Computed values

DFT-PBEsol predicts that ordered InP0.875As0.125 (space group F-43m, No. 216) (remark: without LO-TO splitting) has a highest optical phonon frequency at Γ of 322 1/cm.